We ran r2SCAN+rVV10 on the reaction Si2H6(g) + Cl* → SiH3* + SiH3Cl(g) (exchange with a surface group; the two bonds swap partners) at a surface Ge atom on Cl-terminated Ge(110) (1.36 nm² surface cell) (remark: includes the strain of a crowded layer) and found that its r(Si-Ge), bond formed, in the product geometry is 2.43 angstrom.